h-BN (P63/mmc), silicon substituting for boron neighboring oxygen substituting for nitrogen, at the measured lattice, charge +1, spin 1/2, about Cs symmetry, nucleus: B with 2 N at 1.40 to 1.43 Å and 1 O at 1.47 Å, 2.68 Å from the atom with the most spin, mean of 2 alike by r2SCAN on HSE06 geometries (remark: in a test radical the isotropic part was over 25% off the all-electron value) -> isotropic ¹¹B hyperfine coupling constant -1.18 MHz, axial part b of the boron-11 hyperfine tensor (where A∥ = a + 2b) 0.81 MHz